Crystal, Symmetry, System, Theory, Remark, Highest Γ-point phonon frequency [cm⁻¹], observed
WGeSi, I4mm, -, DFT (PBEsol), without LO-TO splitting, 369, -
carbon, Fd-3m, -2% (001) biaxial strain, DFT (PBEsol), without LO-TO splitting, 1356, "unstrained C (diamond, Fd-3m): highest zone-centre phonon 1331 cm⁻¹ (Raman)"